Computed values

Task: estimate the rev-vdW-DF2 result for Hf2SSe3 [Pm].
Answer: hole conductivity effective mass (directional harmonic mean) 0.261 mₑ

Task: estimate the PBE+D3(BJ) result for a sheet of 3R-MoSe2 [R3m] (4 layers).
Answer: hole conductivity effective mass (directional harmonic mean) 0.891 mₑ

Q: What does LDA give for In2Al3As5 [C2]?
A: The hole conductivity effective mass (directional harmonic mean) is 0.160 mₑ.

Q: What does LDA give for a sheet of PbSeO3 [P21/m] (1 layer) (remark: doubtful)?
A: The hole conductivity effective mass (directional harmonic mean) is 2.474 mₑ.

Task: estimate the rev-vdW-DF2 result for PtHfS2Se2 [Pm, monoclinic].
Answer: hole conductivity effective mass (directional harmonic mean) 0.797 mₑ, isotropic shear modulus μ (Hill approximation) 22.44 GPa, E_VRH 56.25 GPa and Poisson's ratio (Hill) 0.253

Task: estimate the PBE+D3 result for Sb4SeS3I4 [Pm, monoclinic].
Answer: hole conductivity effective mass (directional harmonic mean) 0.732 mₑ and SbSeI–SbSI mixing energy (Pnma endmembers as reference) 1.912 meV per atom

Task: estimate the GLLB-SC result for Cd4S2TeSe [Pm, monoclinic].
Answer: hole conductivity effective mass (directional harmonic mean) 0.555 mₑ

Task: estimate the PBE result for ZnCdMgS3 [Cmc21, orthorhombic].
Answer: hole conductivity effective mass (directional harmonic mean) 0.562 mₑ

Q: What does WC give for NbTaScYO8 [P2, monoclinic]?
A: The hole conductivity effective mass (directional harmonic mean) is 2.194 mₑ.

Task: estimate the r²SCAN+D3(BJ) result for a 2D form of In4TeSeS2 [Pm, monoclinic] (2-layer).
Answer: hole conductivity effective mass (directional harmonic mean) 3.518 mₑ

Q: What does r²SCAN+rVV10 give for ordered Sn0.5Si0.5O2 [P2, monoclinic] (remark: doubtful)?
A: The hole conductivity effective mass (directional harmonic mean) is 4.680 mₑ.

Task: estimate the PBEsol result for CdInAlO4 [R3m].
Answer: hole conductivity effective mass (directional harmonic mean) 2.734 mₑ

Task: estimate the PBE result for AlGa2YN4 [Cmm2, orthorhombic].
Answer: hole conductivity effective mass (directional harmonic mean) 1.443 mₑ

Task: estimate the optB86b-vdW result for Sn2GeSeTe2 [P3m1, trigonal].
Answer: hole conductivity effective mass (directional harmonic mean) 0.262 mₑ

Q: What does rev-vdW-DF2 give for a 2D form of ordered Hf0.5Zr0.5Se2 [P2/c, monoclinic] (1 ML)?
A: The hole conductivity effective mass (directional harmonic mean) is 0.173 mₑ.

Task: estimate the PBE result for AlZnScO4 [R3m, rhombohedral] (remark: doubtful).
Answer: hole conductivity effective mass (directional harmonic mean) 1.080 mₑ

Q: What does rev-vdW-DF2 give for CrAgP2Se6 [C2, monoclinic]?
A: The hole conductivity effective mass (directional harmonic mean) is 0.648 mₑ and the largest atomic spin magnetic moment is 2.848 Bohr magnetons.

Task: estimate the mBJ result for SrPbZrTiO6 [Pmm2].
Answer: hole conductivity effective mass (directional harmonic mean) 0.685 mₑ

Q: What does PBE+D3 give for Janus SnSSe [P3m1, trigonal]?
A: The hole conductivity effective mass (directional harmonic mean) is 0.658 mₑ.

Q: What does PBEsol give for Hf2CoCuGe2 [R3m] (remark: doubtful)?
A: The hole conductivity effective mass (directional harmonic mean) is 1.007 mₑ.

Q: What does PBEsol give for AlLu3O6 [R-3, rhombohedral]?
A: The hole conductivity effective mass (directional harmonic mean) is 1.983 mₑ, the isotropic shear modulus μ (Hill approximation) is 76.63 GPa, the E_VRH is 200.2 GPa, the c11 is 300.6 GPa, the c12 is 107.3 GPa and the c13 is 128.0 GPa.

Q: What does PBE give for Sn2GeC3N8 [Pm, monoclinic] (remark: doubtful)?
A: The hole conductivity effective mass (directional harmonic mean) is 4.982 mₑ.

Q: What does LDA give for SnZrGeSiO8 [Imm2, orthorhombic]?
A: The hole conductivity effective mass (directional harmonic mean) is 1.564 mₑ.

Q: What does PBEsol give for Nb2VTaO10 [Cm, monoclinic]?
A: The hole conductivity effective mass (directional harmonic mean) is 3.023 mₑ.